First-principles data

* amorphous Ga2O3, Ga atom (neighbours O at 1.84, 1.84 and 1.85 Å; nearest metal Ga at 3.03 Å; 1.67 Å from the defect) with the most spin in its sphere at an O vacancy (charge +1; the missing O was bonded to 3 Ga; nearest metals Ga at 1.7 Å, Ga at 1.9 Å, Ga at 2.1 Å, Ga at 3.0 Å and Ga at 3.5 Å): HSE06 on r2SCAN geometries (remark: not checked against measurements; a learned potential made the glass; this method's Ga and In couplings were 30 to 70% too small in two measured radicals; the isotropic part lacks core polarization; this form is never the stable one in HSE06) ⁶⁹Ga isotropic hyperfine coupling constant 1720 MHz, ⁶⁹Ga hyperfine tensor principal component with the smallest absolute value 1654 MHz, principal ⁶⁹Ga hyperfine coupling constant of intermediate magnitude 1657 MHz, largest-magnitude principal value of the ⁶⁹Ga hyperfine tensor 1847 MHz
* a-InGaZnO4 (low density, 5.24 g/cc), Ga atom (neighbours O at 1.82, 1.83, 1.87 and 1.97 Å; nearest metal Ga at 2.98 Å; 4.3 Å from the defect) at an O vacancy (charge +1; the missing O was bonded to 1 In and 3 Zn; nearest metals In at 1.9 Å, Zn at 2.3 Å, Zn at 2.3 Å, Zn at 2.5 Å and Ga at 3.8 Å): r²SCAN (remark: not checked against measurements; a learned potential made the glass; this method's Ga and In couplings were 30 to 70% too small in two measured radicals; the isotropic part lacks core polarization; this form is never the stable one in HSE06) ⁶⁹Ga isotropic hyperfine coupling constant 56.9 MHz, ⁶⁹Ga hyperfine tensor principal component with the smallest absolute value 54.5 MHz, principal ⁶⁹Ga hyperfine coupling constant of intermediate magnitude 55.6 MHz, largest-magnitude principal value of the ⁶⁹Ga hyperfine tensor 60.5 MHz